Simulation summary

formula & space group & case & method & remark & result \\
\hline
amorphous In$_{2}$O$_{3}$ (a-In$_{2}$O$_{3}$) & - & O atom (bonded to 3 In; 3.75 Å from the defect) at interstitial H (charge -1; as H on metal; nearest metals In at 1.9 Å, In at 2.0 Å, In at 2.8 Å, In at 2.8 Å and In at 3.1 Å) & LAK on r2SCAN geometries & such values missed their lab check; a learned potential made the glass; usually not the lowest form at this charge; includes a lasting rearrangement of the glass & C_Q (e²qQ/h) of ¹⁷O 4.80 MHz \\
conversion of HF and Si(OH)$_{3}$(NHSiF$_{3}$) to SiF$_{3}$(NH$_{2}$) and SiF(OH)$_{3}$ in an aqueous medium & - & purely implicit solvation in pure water, undissociated molecules at 1 M & DLPNO-CCSD(T)/CBS//B3LYP-D4 plus ωB97M-V/SMD solvation & checked against only a few measurements; the continuum hydrates HF too weakly & ΔG$_{rxn}$ at 25 °C -79.1 kJ/mol \\
solid Ru(C10H18N2P)2(nbd) (C10H18N2P has SMILES CC(C)(C)c1n[n-]c(C(C)(C)C)p1) & - & molecular solid with P-1 symmetry, 2-formula-unit primitive cell, idealized ordered version of a disordered crystal & r2SCAN+rVV10//rev-vdW-DF2 & the same calculation in rev-vdW-DF2 missed its lab check on differences between like compounds & static energy of sublimation ΔE$_{sub}$, phonons and molecular vibrations excluded 158.8 kJ/mol; sublimation enthalpy at 298 K, estimated as the static lattice energy magnitude minus 2RT 153.9 kJ/mol \\
gaseous PtBr3⁻ & - & singlet, anion of: platinum tribromide & r2SCAN-D4//ωB97X-D3(BJ) & - & electronic energy difference (triplet minus singlet) 0.25 eV \\
gas-phase DEA reaction SiCl$_{2}$BrI + e⁻ → SiClBrI + Cl⁻ & - & - & r2SCAN-D4//ωB97X-D3(BJ) & not checked against measurements & thermochemical threshold at 0 K 0.77 eV \\
reaction Al(C2H5)(Cp)* → Al(Cp)* + C2H5* on Al/Ni-terminated NiAl(110) & - & - & harmonic transition-state theory on r2SCAN+rVV10//rev-vdW-DF2 & the same calculation in rev-vdW-DF2 missed its lab check on barriers & base-10 logarithm of the forward reaction rate constant in s⁻¹ at 200 °C 9.1; base-10 logarithm of the forward reaction rate constant in s⁻¹ at 300 °C 9.6; base-10 logarithm of the forward reaction rate constant in s⁻¹ at 400 °C 9.9; lg(k$_{rev}$/s⁻¹) at 300 °C, site-normalised, unit coverages 8.7 \\
Hf$_{3}$Nb$_{2}$Ga$_{3}$ & P6$_{3}$/mcm & r2SCAN lattice parameters and atomic positions & GGA-PBEsol & - & average carrier speed at the Fermi level 3.88 ×10⁵ m/s \\
nonpolar layered hexagonal GaN with its layers kept flat and 25% of its cation sites taken by Sc in unbroken chains along c & - & no applied stress or strain, modeled with a Ga$_{36}$Sc$_{12}$N$_{48}$ cell & HSE06 on r2SCAN+rVV10 geometries & not checked against measurements & valence-band maximum relative to that of the wurtzite phase, aligned at the anions 0.81 eV; conduction-band offset relative to the wurtzite phase, aligned at the anions -0.17 eV \\
gas-phase reaction SiHMe(OEt)2 → SiH2Me(OEt) + MeCHO & - & - & PBE0-D3(BJ) & not checked against measurements & ΔH‡_298K for a single step 264.1 kJ/mol; molar entropy of activation for one step at 298 K and 1 bar -11 J/(mol K) \\
amorphous InGaZnO4 (cooled at 270 K/ps) & - & Ga atom (bonded to 4 O at 1.80 to 1.92 Å) (the higher in coupling of 2 such), defect-free, quenched sample 2 & r²SCAN & such values missed their lab check; a learned potential made the glass & ⁷¹Ga C_Q 16.7 MHz; EFG asymmetry parameter η 0.80 \\
SiOCH, modeled as methylated amorphous SiO$_{2}$ with 2.8 Si-CH$_{3}$ and 1.4 OH per nm² & - & reaction C4H10O3P* + H2O → BuPO3H2 + OH* at a full inhibitor layer of butylphosphonic acid (bound by BuPO3H2 + OH* → PC4H10O3* + H2O; 0.7 per nm²), in-plane cell area 1.45 nm² & r2SCAN+rVV10 & one patch of a glass that a learned potential made; the saddle covers only an earlier part of the step; the slab may have a lower form & d$_{TS}$(H–O) of the bond formed in the reaction 1.63 Å; d$_{TS}$(O–Si) of the bond formed in the reaction 2.16 Å; d$_{TS}$(O–H) of the bond cleaved in the reaction 1.00 Å; d$_{TS}$(O–Si) of the bond cleaved in the reaction 1.68 Å; lower bound on the imaginary frequency of the transition state 89 cm⁻¹; ZPE contribution to the energy of the transition state measured from the separated reactants 0.09 eV \\
gas-phase dissociative electron attachment e⁻ + BMe2(OMe) → BMe(OMe)⁻ + CH3 & - & - & ωB97M-V//ωB97X-D3(BJ) & not checked against measurements & thermochemical threshold at 0 K 4.24 eV \\
beta-Si3N4 & P63/m & As on N's site, on the N site with 3 Si neighbours at a mean 1.74 Å, net spin 1 μB at charge +1 and 0 μB at charge 0, in a metastable form at charge +1 & HSE06 & one charge is never the lowest (negative U); such energies were too low in their lab check & vertical emission energy for radiative electron capture at charge state +1 3.45 eV; vertical excitation energy from the VBM to the defect level, initial charge state +1 2.32 eV \\
elementary step CH$_{3}$NHC* → CH$_{3}$NC* + H* on the Si-terminated (011) surface of MnP-type RhSi (axes b < a < c) & - & - & RPBE//rev-vdW-DF2 & not checked against measurements & ΔE of reaction with adsorbates at infinite separation -0.04 eV \\
Cu in place of one Ta atom in the top plane of the Ta(110) surface & - & - & rev-vdW-DF2 & - & vertical offset of Cu above the highest atoms of the clean substrate -0.14 Å; displacement Δr of Cu from its nominal lattice site 0.14 Å; distance between Cu and the closest Ta atom 2.67 Å; AIM atomic charge q_Cu -0.63 e; largest host-lattice atomic displacement u$_{max}$ 0.05 Å \\
hydrogen transfer to the surface (SiH$_{2}$Cl$_{2}$* → SiHCl$_{2}$* + H*) on Si-terminated C54-TiSi$_{2}$(111) with an initial Cl adatom density of 10.3 nm⁻² & - & slab cell with a surface area of 1.36 nm² & harmonic transition-state theory on r2SCAN+rVV10//rev-vdW-DF2 & the same calculation in rev-vdW-DF2 missed its lab check on clean surfaces' barriers; the surface itself rearranges; the layer rearranges into a lower form than its reference; an adsorbed state may be short-lived; the layer has a lower arrangement that the search missed; counts from the reactant's rearranged layer; the top may be too high, as its layer is in a higher form than the reactant's; may include a further rebuilding of the surface & base-10 logarithm of the forward reaction rate constant in s⁻¹ at 200 °C -4.6; base-10 logarithm of the forward reaction rate constant in s⁻¹ at 300 °C -1.7; base-10 logarithm of the forward reaction rate constant in s⁻¹ at 400 °C 0.3 \\
W(110) with adsorbed CF$_{4}$ and no other surface species or termination layer & - & molecular adsorbate, areal density 0.88 nm⁻² & r2SCAN+rVV10 & - & adsorbate net charge from Bader analysis -0.05 e; ΔΦ -0.15 eV \\
Al(iPr-amd)(CH3) adsorbed on Al-terminated θ-CuAl2(001) & - & iPr-amd: N,N'-diisopropylacetamidinate & rev-vdW-DF2 & - & q$_{ads}$ (Bader) -1.13 e; adsorption-induced work function shift Δφ for a surface area of 1.83 nm² per adsorbate -0.59 eV; highest harmonic vibrational frequency of the adsorbate 3047 cm⁻¹ \\
Si(OH)F$_{2}$–OSiH$_{3}$ + H2O (aqueous Si–O cleavage assisted by H$_{3}$PO$_{4}$, SiO$_{2}$ cluster model) & - & explicit solvation by 3 further H2O, 1 mol dm⁻³ etchant, by an associative mechanism & r2SCAN-D4/SMD//B3LYP-D4 & this method missed its lab check & G$_{rel}$ of the 4th TS (Si–O bond-breaking step, 25 °C, separated reactants as reference) 50.2 kJ/mol; Gibbs free energy change from the separated reactants to the product complex at 25 °C 26.0 kJ/mol \\
Σ3 [1-10] (552)/(112) asymmetric tilt boundary in fcc rhodium & - & - & r²SCAN & this method missed its lab check & specific grain boundary energy 0.624 J/m²; excess volume per unit area 0.15 Å \\
inverse spinel zinc orthostannate & P4$_{1}$22 & $\mathrm{Au_{Zn}}$, Wyckoff position 4c, coordinated by 4 O at an average distance of 1.99 Å & HSE06 & - & d$_{min}$(Au–O), q = +3 1.93 Å; distance of the Au atom from the lattice site, charge +3 0.98 Å; d$_{min}$(Au–O), q = +1 2.05 Å; distance of the Au atom from the lattice site, charge +1 0.03 Å; d$_{min}$(Au–O), q = 0 1.99 Å; distance of the Au atom from the lattice site, charge 0 0.49 Å \\
unmodified Cu$_{2}$O (111) surface & - & ordered monolayer of the phosphonic acid C11H26NO3P (R-PO(OH)2 → RPO3H* + H*, R = 11-aminoundecyl, H* on a surface anion), Γ = 3.23 molecules nm⁻², 1/cell & rev-vdW-DF2 & a non-stoichiometric surface may be more stable; includes a rearrangement of the surface & total number of gauche linkages in the tails 0 per cell; average number of molecule–surface bonds 1 per molecule; adsorbate–surface O–Cu bond length 1.85 Å \\
reaction in water in which HF, acting with H$_{3}$PO$_{4}$, cleaves the Si–O bond of a Si(OH)$_{2}$F-OSiH$_{3}$ cluster used to model SiO$_{2}$ & - & associative mechanism, 3 additional explicit waters, preformed etchant complex at 1 mol/L & ωB97M-V/SMD//B3LYP-D4 & this method missed its lab check; the change with temperature is unreliable & effective activation Gibbs energy at 80 °C (maximum rise above the lowest preceding minimum, reactants included) 57.7 kJ/mol; decadic logarithm of the Eyring–Polanyi rate per bond in s⁻¹ at 80 °C with the pre-formed etchant complex at 1 mol dm⁻³ 4.3; effective activation Gibbs energy at 160 °C (maximum rise above the lowest preceding minimum, reactants included) 74.9 kJ/mol; decadic logarithm of the Eyring–Polanyi rate per bond in s⁻¹ at 160 °C with the pre-formed etchant complex at 1 mol dm⁻³ 3.9 \\
a-Al$_{2}$O$_{3}$ with an OH site density of 7.2 sites/nm² & - & reaction [C6H6N]* + Mo(PhEt)2 → [C6H6N]Mo(PhEt)* + PhEt (Mo(PhEt)2 = bis(ethylbenzene)molybdenum) at a full inhibitor layer of aniline (bound by aniline + OH* → C6H6N* + H2O; 4.5 per nm²), surface cell area 1.11 nm², p = 10 Pa & transition-state theory on HSE06-D3(BJ)//r2SCAN+rVV10 & not checked against measurements; one patch of a glass that a learned potential made; the slab has a lower form; with estimated vibrations & E$_{a}$,des of the gaseous product at 250 °C (Arrhenius) 0.55 eV; log10 k$_{des}$ (k$_{des}$ in s⁻¹) for the gaseous product at 250 °C 11.4 \\